MgInAlO4(11-20) surface (space group R3m, No. 160), 8.2 Å film
functional: DFT-PBEsol
theoretical band gap: 1.90 eV

MgZn2S2Se(11-20) surface (space group P3m1, No. 156), 5.9 Å film
functional: HSE06@PBE
theoretical band gap: 3.49 eV

AlBN2 (space group Amm2)
functional: vdW-DF
theoretical band gap: 2.97 eV

Bi3SbTe6 (space group Pm, No. 6), 2D form, 1 layer
functional: hybrid DFT (HSE06)
theoretical band gap: 1.35 eV